First-principles data

Calculations on a free-standing ZrO₂ slab (parent phase: polar orthorhombic Pca21, orientation: (101), cation layers: 8) (polar c direction, ε∥ = -1.5% (biaxial), each 36 Å² cell carrying 1 extra OH⁻ on its positive surface and 1 extra H⁺ on its negative surface) with HSE06 on r2SCAN+rVV10 geometries (remark: not checked against measurements; sensitive to the arrangement of H) yield a vacuum level (VL) offset of the +P face with respect to the −P face of 0.03 eV.
With optB88-vdW//rev-vdW-DF2, we obtain for the reaction Mo(HN(CH3)2)(N(CH3)2)3(NH)* → Mo(N(CH3)2)3(NH)* + HN(CH3)2* on Mo/N-terminated β-Mo2N(001) (remark: the same calculation in rev-vdW-DF2 missed its lab check; the barrier may be too low, as DFT didn't follow the whole path; a much lower path may exist; the saddle is mainly another motion than the bond's breaking) an intrinsic activation energy of the surface step, from the adsorbed reactant of 1.82 eV.
Calculations on the reaction C6H6N* + H2 → aniline + H* at a full inhibitor layer of aniline (bound by aniline → C6H6N* + ½ H2; 2.0 per nm²) on bare Co(0001) slab (1.47 nm² surface unit cell, gas-phase pressure of 10 Pa) with transition-state theory on r2SCAN+rVV10 (remark: this method missed its lab check on layers' densities and losses) yield a common logarithm of the rate coefficient for the reverse process (per second) at 250 °C of 2.7, an Arrhenius activation energy for desorption of the gaseous product at 250 °C of 1.27 eV, a log10 of the prefactor of desorption of the gaseous product in s⁻¹ at 250 °C of 18.6, a log10 of the rate coefficient for desorption of the gaseous product in s⁻¹ at 250 °C of 6.3 and a log10 of the reaction probability at 250 °C of -6.4.
Calculations on the reaction O-GaEt2* → O-GaHEt* + CH2=CH2 (β-hydride elimination; following O-H* + GaEt3 → O-GaEt2* + C2H6; the grafted Ga is bonded to one O and one OH of the surface) on α-cristobalite SiO₂(101) with 4.9 single Si-OH groups per nm² (1.63 nm² slab cell) with transition-state theory on r2SCAN+rVV10 (remark: not checked against measurements) yield a common logarithm of the reaction rate constant over the barrier (s⁻¹) at T = 100 °C of -12.6, a common logarithm of the reaction rate constant over the barrier (s⁻¹) at T = 200 °C of -7.1, a common logarithm of the reaction rate constant over the barrier (s⁻¹) at T = 300 °C of -3.5 and a common logarithm of the reaction rate constant over the barrier (s⁻¹) at T = 400 °C of -1.0.
Calculations on interstitial oxygen in low-density amorphous InGaZnO₄ (5.53 g/cm³) (site with a peroxide configuration at q = 0, O–Ga = 1.87 Å and O–Zn = 1.95 Å on one O, O–Zn = 1.96 and 2.19 Å on the other, EF at the CBM, referenced to ½O₂) with r2SCAN meta-GGA (remark: a learned potential made the glass; not checked against measurements, and a related check on crystals missed; one site in one model) yield an E_f (q = -2) of -0.86 eV.
Calculations on V_O defect in the interface region of a-SiO₂ on a-InGaZnO₄, interface model 2 (5.3 Å into the amorphous SiO2 from interface 2, total charge +1, reaction: among the atoms of Si-H-Si, a step that breaks O-Si and Si-H and forms Si-Si and O-H) with r2SCAN + transition-state theory with a kT/h prefactor (remark: one path at one site in one model; a more direct path may be much lower; an end point may not be fully relaxed; may include a change elsewhere in the stack; more than one step, with one saddle converged; the products have a lower arrangement; not checked against measurements) yield a log10 kr (s⁻¹, ZPE-corrected, T = 125 °C) of -2.3 and a log10 kr (s⁻¹, ZPE-corrected, T = 400 °C) of 4.1.
With HSE06 on r2SCAN+rVV10 geometries, we obtain for the 180° polarization domain wall on (314̄0) in wurtzite-structure ZnS (IDB*, kink density 1 per 3.5 cells, wall displacement via kink migration) (remark: not checked against measurements) a domain wall energy per unit area of 153.5 mJ/m² and an activation energy per unit area for moving the entire domain wall one step of 61.3 mJ/m².
With DFT-LDA, we obtain for Lu-doped rocksalt Al₀.₈₃Sc₀.₁₇N with 4.17% of the cation sites substituted (zero pressure, one Al₃₈Sc₈Lu₂N₄₈ SQS) (remark: the same calculation in HSE06 missed its lab check) a calculated bandgap energy (counting any defect levels) of 1.56 eV.